Calculated properties

When the S_N–Li_Ga pair in gallium nitride (charge +1, spin 1, about Cs symmetry, nucleus: Ga with 4 N at 1.92 to 1.98 Å, 1.98 Å from the atom with the most spin, mean of 2 alike) is calculated with DD-PBE0 on HSE06 geometries, the CQ(⁶⁹Ga) is 21.4 MHz and the N↑ − N↓ in the atom's Voronoi cell is 0.000 electrons. We ran DFT (r2SCAN) on vanadium (V, which isn't a vacancy) on Zr's site in monoclinic ZrO2 in P21/c (net spin 0 μB at charge +1 and 1 μB at charge 0) (remark: the host also self-traps holes; such values missed their lab check) and found that its PL FWHM (0 K, hole capture, initial charge 0) is 0.44 eV. When Be on Al's site next to Ge on Al's site in wurtzite AlN in P63mc (in its lowest form at each charge) is calculated with hybrid DFT (HSE06) (remark: not checked against measurements), the relaxation volume (charge state +1, electron reservoir at the VBM) is -1.4 Å^3, the trace of the relaxation volume tensor for q = +1, EF at the CBM is 5.6 Å^3, the formation energy shift per percent of tensile biaxial (001) strain, q = +1, at EF = EV is 170 meV/%, the dE_f/dε for uniaxial stress ∥ [100] (ε > 0 in tension, q = +1, EF = E_VBM, min. over orientations) is 58 meV/% and the maximum strain derivative of the defect formation energy over orientations, uniaxial tension along [100], charge state +1, Fermi level at the VBM is 64 meV/%. When an O vacancy with added F near the interface of amorphous HfO2 on amorphous In3GaZn2O8 (0.5 Å into the amorphous In3GaZn2O8 from interface 2) is calculated with hybrid DFT (HSE06) (remark: one site in one model; the defect moves or rebonds away from this site; a lower structure may be missing; not checked against measurements), the fluorine binding energy with respect to interstitial F 5.4 Å into amorphous In3GaZn2O8 (positive = bound), Fermi level at the valence-band maximum of amorphous In3GaZn2O8 is 1.59 eV and the F binding energy relative to interstitial F 5.4 Å into a-In3GaZn2O8, positive if bound, EF at midgap of a-In3GaZn2O8 is 1.59 eV. When gaseous TaBr2 (name: tantalum dibromide) is calculated with binary-encounter-Bethe (BEB) theory on G0W0 levels//ωB97X-D3(BJ) (remark: not checked against measurements; a ground state's spin is unsure), the peak total electron-impact ionisation cross-section is 14.4 Å² and the incident electron energy at maximum ionization cross section is 59 eV. We ran r2SCAN with a full core hole on an O atom (neighbours Ga at 1.94 Å (which has 4 O), In at 2.17 Å (5 O), In at 2.18 Å (6 O), In at 2.24 Å (6 O)) in amorphous indium gallium oxide with an atomic In:Ga ratio of 2:1 (defect-free, quenched sample 5, rearranged to a lower-energy structure, broadened by 1 eV, energy axis aligned to the experimental ZnO peak) (remark: not checked against measurements; a learned potential made the glass) and found that its peak absorption cross section at the oxygen K edge (1st peak out of 2) is 1.62 Mb and its maximum cross-section σ_max of O K-edge absorption peak 2 of 2 is 0.71 Mb. We ran DFT (r2SCAN) on an O atom (bonded to 1 In and 3 Zn; 3.54 Å from the defect) at an O vacancy holding one H (charge +1; as H on metal; the missing O was bonded to 2 In and 2 Zn; nearest metals Zn at 2.0 Å, Zn at 2.0 Å, In at 2.2 Å, In at 2.9 Å and Zn at 3.2 Å) in amorphous In-Zn oxide (In:Zn = 1:5) (remark: not checked against measurements; a learned potential made the glass; without the cell's charged background, about 0.2 eV higher per unit of positive charge; with the core hole its sign may differ) and found that its initial-state contribution to the O 1s binding energy shift from the average over O atoms in the defect-free film is 0.09 eV and its initial-state O 1s core-level shift (CLS) from the same atom's binding energy in the pristine structure is 0.00 eV. We ran HSE06-D3(BJ)//r2SCAN+rVV10 on the reaction P2(g) → P2* (adsorption of a growth species) on clean (110) surface of InAs (1.57 nm² supercell) (remark: not checked against measurements) and found that its energy of adsorption (negative when energetically favourable) is -1.13 eV. We ran HISS + one-dimensional multiphonon theory with HSE06 coupling on Cu_La in hexagonal lanthanum oxide in No. 164 (spin state with total moment 1 μB for defect charge -1 and 0 μB for defect charge -2) (remark: it has rearranged away from the named sites; one vibration describes it poorly; such values missed their lab check badly, and real capture can be far faster) and found that its direct nonradiative multiphonon electron capture cross section at T = 300 K, initial charge state -1 is 2.1e-18 cm². When Ga on Hf's site in HfZrO4 in P-1 (an ordered alloy) is calculated with DFT (r2SCAN), the QTAIM charge of the Ga atom with the defect in the +1 charge state is 2.00 e. When the aqueous cleavage of the Si-O bond of SiF3-OSi(OSiH3)3 (a cluster model of SiO2) by water (helped by H3PO4) (3 further explicit waters, etchant at 1 mol/L, associative path) is calculated with PBE0-D3(BJ)/SMD//B3LYP-D4 (remark: this method missed its lab check; the change with temperature is unreliable), the log10 k (Eyring, per bond, k in s⁻¹, 80 °C, 1 M etchant) is 6.0 and the log10 k (Eyring, per bond, k in s⁻¹, 160 °C, 1 M etchant) is 5.2. When a freestanding (101) thin film (t = 0.83 nm) of zirconium trialuminide in No. 139 (D0₂₃, 17 atomic layers, symmetric Al termination, cleaved 0.49 Å above the next Al plane, 300 K, transport along [010]) is calculated with PBEsol on rescaled r2SCAN geometries (remark: not checked against measurements), the Sharvin conductance per width GSh/W at a Fermi-level offset of -0.2 eV is 4.56 G₀/nm, the Sharvin conductance per width GSh/W at a Fermi-level offset of -0.1 eV is 3.91 G₀/nm, the Sharvin conductance per width GSh/W at a Fermi-level offset of +0.1 eV is 4.43 G₀/nm and the Sharvin conductance per width GSh/W at a Fermi-level offset of +0.2 eV is 4.38 G₀/nm. When La/K co-doped perovskite BaTiO3 (1 La_Ba + 1 K_Ba per 8 f.u.) (lowest-energy config. found, stress = 0, SG Cm, pseudocubic a ≤ b ≤ c) is calculated with DFT (LDA) (remark: not checked against measurements; includes local shifts around the defects), the average polar displacement of Ti along a is 0.058 Å, the b component of the average Ti polar displacement is 0.058 Å and the mean Ti polar displacement ⟨uc⟩ is 0.069 Å. When an In atom (bonded to 6 O; 3.65 Å from the defect) (the higher in coupling of 2 such) at interstitial H (charge -1; as H on metal; nearest metals Ga at 1.6 Å, Ga at 2.9 Å, In at 3.0 Å, Zn at 3.5 Å and Ga at 3.5 Å) in amorphous In-Ga-Zn oxide (In:Ga:Zn = 3:2:1) is calculated with LAK on r2SCAN geometries (remark: such values missed their lab check, which had only other elements; a learned potential made the glass; usually not the lowest form at this charge), the nuclear quadrupole interaction constant C_Q(¹¹⁵In) is 206 MHz. When N_O in c-indium oxide (spin state with total moment 1 μB for defect charge 0 and 0 μB for defect charge -1) is calculated with HISS (remark: the host also self-traps holes; such values missed their lab check), the PL FWHM (0 K, hole capture, initial charge -1) is 0.47 eV. We ran DFT (r2SCAN) on a vanadium atom occupying a silicon lattice site paired with an arsenic atom occupying a silicon lattice site in 4H-silicon carbide (Si(h) and Si(k) sites, total magnetization 0 μ_B (q = +2) and 1 μ_B (q = +1)) (remark: the pair isn't bound at some charges; such energies were too low in their lab check) and found that its vertical optical emission energy, conduction band to defect, charge +2 before capture is 1.82 eV, its vertical excitation energy from the defect level to the CBM, initial charge state +1 is 2.42 eV, its Eem^vert (h⁺ capture, initial q = +1) is 0.18 eV and its optical ionization energy (vertical) for hole detrapping from charge +2 is 0.79 eV.